Computed values

SrAl2O4 (P21/c); an optimally tuned hybrid (PBE-based, with a spin-orbit correction); computed optimally tuned hybrid-functional separation between the lowest direct gap and the fundamental gap: 0.00 eV
SnFe5 (C2/m), (40-1) face; r2SCAN; E_surf: 2.09 J m⁻²
MnP-type PdGe, (011) face; RPBE; DFT (RPBE) adsorption energy for H*: 0.03 eV; OH adsorption energy (RPBE): -0.14 eV; RPBE adsorption energy of H relative to that of OH: 0.18 eV
kesterite-type SnMgCu2Se4; the study of doping limits (r²SCAN, against HSE06's band edges); CBM energy minus n-type Fermi-level pinning energy: 0.26 eV; p-type Fermi level limit above Ev: 0.24 eV
Ga2Mg6Ca (P4/mmm), (112) face; RPBE; DFT (RPBE) adsorption energy for H*: -0.17 eV
AlInO3 (P63/mmc), (21-30) face; r2SCAN; E_surf: 1.44 J m⁻²
In2BaSe4 (Fddd); r²SCAN+rVV10; B0: 32 GPa
W7Ta (P4/mmm); RPBE; CO adsorption energy (RPBE): -1.865 eV